Computed values

merwinite (MgCa3Si2O8) by r²SCAN => Pugh's ratio B/G 1.98, v_l 7.45 km/s, transverse elastic wave velocity v_t 4.09 km/s, mean sound speed 4.56 km/s, Debye temperature 598 K, minimum lattice thermal conductivity 1.7 W m-1 K-1
LaZrTaN3 [P21/m] by r²SCAN (remark: metallic, and in good metals electrons carry most of the heat) => Pugh's ratio B/G 1.77, v_l 6.46 km/s, transverse elastic wave velocity v_t 3.67 km/s, mean sound speed 4.08 km/s, Debye temperature 512 K, minimum lattice thermal conductivity 1.4 W m-1 K-1